When an In atom (bonded to 5 O; to 6 O without the defect; 2.83 Å from the defect) at an O vacancy (charge 0; the missing O was bonded to 4 In; nearest metals In at 1.4 Å, In at 2.0 Å, In at 2.4 Å, In at 2.8 Å and Zn at 3.7 Å) in amorphous In-Zn mixed oxide with a molar In-to-Zn ratio of 2:1 is calculated with r2SCAN meta-GGA (remark: such values missed their lab check, which had only other elements; a learned potential made the glass), the quadrupole coupling constant C_Q of ¹¹⁵In is -79 MHz and the quadrupolar asymmetry is 0.47.

When an In atom (bonded to 6 O at 2.08 to 2.32 Å) (the 3rd highest in coupling of 3 such) in a-In–Ga–Zn–O with cation ratio In:Ga:Zn = 3:1:1 (quenched sample no. 5, free of defects) is calculated with r²SCAN with semicore states (remark: such values missed their lab check, which had only other elements; a learned potential made the glass), the quadrupole coupling constant C_Q of ¹¹⁵In is -283 MHz.

When an In atom (bonded to 6 O; 2.78 Å from the defect) at interstitial H (charge -1; as H on metal; nearest metals Zn at 1.7 Å, Zn at 2.0 Å, In at 2.4 Å, In at 2.8 Å and Ga at 3.6 Å) in a-In–Ga–Zn–O with cation ratio In:Ga:Zn = 2:3:1 is calculated with r2SCAN meta-GGA (remark: such values missed their lab check, which had only other elements; a learned potential made the glass; usually not the lowest form at this charge; includes a lasting rearrangement of the glass), the quadrupole coupling constant C_Q of ¹¹⁵In is 254 MHz and the quadrupolar asymmetry is 0.57.

We ran LAK on r²SCAN geometries on an In atom (bonded to 5 O; 3.80 Å from the defect) at an O vacancy holding one H (charge +1; as H on metal; the missing O was bonded to 4 In; nearest metals In at 2.2 Å, In at 2.3 Å, In at 2.3 Å, In at 2.4 Å and In at 3.6 Å) in amorphous In-Ga mixed oxide with a molar In-to-Ga ratio of 3:1 (remark: such values missed their lab check, which had only other elements; a learned potential made the glass) and found that its quadrupole coupling constant C_Q of ¹¹⁵In is -282 MHz.

We ran LAK on r²SCAN geometries on an In atom (bonded to 5 O; to 6 O without the defect; 2.75 Å from the defect) at interstitial H (charge -1; as a hydroxyl; nearest metals Ga at 2.4 Å, In at 2.5 Å, In at 2.7 Å, In at 2.7 Å and In at 2.8 Å) in amorphous In-Ga oxide (In:Ga = 2:1) (remark: such values missed their lab check, which had only other elements; a learned potential made the glass; metals trap two of the electrons, and in HSE06 such forms are almost never as stable as charge +1) and found that its quadrupole coupling constant C_Q of ¹¹⁵In is 189 MHz.

We ran HSE06 on r²SCAN geometries on an In atom (bonded to 6 O; 3.26 Å from the defect) at interstitial H (charge +1; as a hydroxyl; nearest metals Ga at 2.4 Å, Ga at 2.5 Å, In at 2.6 Å, Ga at 2.9 Å and In at 3.3 Å) in amorphous In-Ga mixed oxide with a molar In-to-Ga ratio of 1:2 (remark: such values missed their lab check, which had only other elements; a learned potential made the glass; includes a lasting rearrangement of the glass) and found that its quadrupole coupling constant C_Q of ¹¹⁵In is 166 MHz.

When an In atom (bonded to 6 O; 3.89 Å from the defect) at an O vacancy holding one H (charge -1; as H on metal; the missing O was bonded to 3 In; nearest metals In at 1.7 Å, In at 1.9 Å, In at 2.3 Å, Zn at 3.0 Å and In at 3.8 Å) in amorphous In-Zn mixed oxide with a molar In-to-Zn ratio of 5:1 is calculated with LAK on r²SCAN geometries (remark: such values missed their lab check, which had only other elements; a learned potential made the glass; it may ionize in a larger cell; metals trap two of the electrons, and in HSE06 such forms are almost never as stable as charge +1), the quadrupole coupling constant C_Q of ¹¹⁵In is 320 MHz.

We ran r²SCAN with semicore states on an In atom (bonded to 5 O at 2.05 to 2.28 Å) in a-In–Ga–Zn–O with cation ratio In:Ga:Zn = 1:2:1 (quenched sample no. 5, free of defects) (remark: such values missed their lab check, which had only other elements; a learned potential made the glass) and found that its quadrupole coupling constant C_Q of ¹¹⁵In is 109 MHz.

When an In atom (bonded to 6 O; 2.84 Å from the defect) at interstitial H (charge +1; as a hydroxyl; nearest metals Zn at 2.4 Å, Ga at 2.5 Å, Ga at 2.5 Å, In at 2.7 Å and In at 2.8 Å) in a-In–Ga–Zn–O with cation ratio In:Ga:Zn = 1:4:1 is calculated with r2SCAN meta-GGA (remark: such values missed their lab check, which had only other elements; a learned potential made the glass), the quadrupole coupling constant C_Q of ¹¹⁵In is -217 MHz and the quadrupolar asymmetry is 0.61.

When an In atom (bonded to 6 O; 3.68 Å from the defect) at an O vacancy with one H 4.3 Å away (charge -1; as H on metal; the missing O was bonded to 1 In and 2 Ga; the metals nearest to the vacant site are Ga at 1.6 Å, Ga at 1.7 Å, In at 1.8 Å, Ga at 2.7 Å and Ga at 4.2 Å) in amorphous In-Ga oxide (In:Ga = 1:1) is calculated with HSE06 on r²SCAN geometries (remark: such values missed their lab check, which had only other elements; a learned potential made the glass; metals trap two of the electrons, and in HSE06 such forms are almost never as stable as charge +1), the quadrupole coupling constant C_Q of ¹¹⁵In is 197 MHz.

When an In atom (with a share of the trapped electrons; neighbours O at 2.17, 2.19, 2.20 and 2.39 Å; nearest metal In at 2.97 Å; 1.95 Å from the defect) at an O vacancy with one H 3.6 Å away (charge -1; as H on metal; the missing O was bonded to 3 In and 1 Zn; the metals nearest to the vacant site are In at 1.7 Å, In at 2.0 Å, In at 2.3 Å, In at 3.5 Å and In at 3.9 Å) in a-In–Ga–Zn–O with cation ratio In:Ga:Zn = 10:1:1 is calculated with LAK on r²SCAN geometries (remark: such values missed their lab check, which had only other elements; a learned potential made the glass; it may ionize in a larger cell; metals trap two of the electrons, and in HSE06 such forms are almost never as stable as charge +1), the quadrupole coupling constant C_Q of ¹¹⁵In is -245 MHz and the quadrupolar asymmetry is 0.69.

We ran LAK on r²SCAN geometries on an In atom (with a share of the trapped electrons; neighbours O at 2.15, 2.25, 2.27, 2.42 and 2.46 Å; nearest metal Ga at 2.98 Å; 1.86 Å from the defect) at an O vacancy (charge 0; the missing O was bonded to 2 In and 1 Ga; nearest metals In at 1.7 Å, In at 1.9 Å, Ga at 2.6 Å, Ga at 3.1 Å and Ga at 3.4 Å) in a-In–Ga–Zn–O with cation ratio In:Ga:Zn = 3:2:1 (remark: such values missed their lab check, which had only other elements; a learned potential made the glass) and found that its quadrupole coupling constant C_Q of ¹¹⁵In is 135 MHz and its quadrupolar asymmetry is 0.79.

We ran LAK on r²SCAN geometries on an In atom (bonded to 6 O; 2.85 Å from the defect) at interstitial H (charge -1; as H on metal; nearest metals In at 1.9 Å, In at 2.0 Å, Zn at 2.8 Å, In at 2.9 Å and Zn at 3.1 Å) in amorphous In-Zn oxide (In:Zn = 1:2) (remark: such values missed their lab check, which had only other elements; a learned potential made the glass; usually not the lowest form at this charge; the sign means little, as η is near 1) and found that its quadrupole coupling constant C_Q of ¹¹⁵In is 349 MHz.

We ran r2SCAN meta-GGA on an In atom (bonded to 6 O; 2.99 Å from the defect) at interstitial H (charge +1; as a hydroxyl; nearest metals In at 2.7 Å, Zn at 2.7 Å, Zn at 2.8 Å, In at 2.8 Å and In at 2.9 Å) in a-In–Ga–Zn–O with cation ratio In:Ga:Zn = 4:1:1 (remark: such values missed their lab check, which had only other elements; a learned potential made the glass) and found that its quadrupole coupling constant C_Q of ¹¹⁵In is -241 MHz and its quadrupolar asymmetry is 0.63.

We ran LAK on r²SCAN geometries on an In atom (bonded to 6 O; 3.39 Å from the defect) at an O vacancy (charge 0; the missing O was bonded to 2 In and 2 Zn; nearest metals In at 1.6 Å, In at 1.9 Å, Zn at 2.3 Å, Zn at 2.7 Å and Zn at 2.9 Å) in a-In–Ga–Zn–O with cation ratio In:Ga:Zn = 5:1:6 (remark: such values missed their lab check, which had only other elements; a learned potential made the glass) and found that its quadrupole coupling constant C_Q of ¹¹⁵In is -116 MHz.

When an In atom (bonded to 6 O; 3.31 Å from the defect) at interstitial H (charge -1; as a hydroxyl; nearest metals In at 2.5 Å, In at 2.6 Å, In at 2.8 Å, In at 2.9 Å and In at 3.3 Å) in non-crystalline In₂O₃ is calculated with HSE06 on r²SCAN geometries (remark: such values missed their lab check, which had only other elements; a learned potential made the glass; it may ionize in a larger cell; metals trap two of the electrons, and in HSE06 such forms are almost never as stable as charge +1; the sign means little, as η is near 1), the quadrupole coupling constant C_Q of ¹¹⁵In is 217 MHz.

When an In atom (bonded to 6 O; 3.75 Å from the defect) at an O vacancy holding one H (charge +1; as H on metal; the missing O was bonded to 2 In and 2 Zn; nearest metals Zn at 1.9 Å, In at 2.1 Å, Zn at 2.6 Å, In at 3.0 Å and In at 3.6 Å) in amorphous In-Zn mixed oxide with a molar In-to-Zn ratio of 1:1 is calculated with r2SCAN meta-GGA (remark: such values missed their lab check, which had only other elements; a learned potential made the glass), the quadrupole coupling constant C_Q of ¹¹⁵In is 151 MHz and the quadrupolar asymmetry is 0.82.

We ran LAK on r²SCAN geometries on an In atom (bonded to 6 O at 2.11 to 2.30 Å) in a-In–Ga–Zn–O with cation ratio In:Ga:Zn = 5:1:3 (quenched sample no. 6, free of defects) (remark: such values missed their lab check, which had only other elements; a learned potential made the glass) and found that its quadrupole coupling constant C_Q of ¹¹⁵In is 170 MHz.